Simulation summary

When the bond scission of adsorbed CH3C(CH2)(CH3)N that gives CH3C(CH2)CH3* and N* on molybdenum (321) is calculated with rev-vdW-DF2, the C-N distance in the transition state (breaking bond) is 2.08 Å, the magnitude of the transition state's imaginary frequency (rigid slab) is 257 cm-1, the net Bader charge on the adsorbate in the transition state is -1.40 e and the zero-point correction to the forward barrier is -0.06 eV.
When bond scission in CH3N* yielding CH3* + N* on hexagonal MoSi2(10-11) terminated by Si atoms is calculated with rev-vdW-DF2, the C-N distance in the transition state (breaking bond) is 2.14 Å, the magnitude of the transition state's imaginary frequency (rigid slab) is 452 cm-1, the net Bader charge on the adsorbate in the transition state is -1.74 e and the zero-point correction to the forward barrier is -0.12 eV.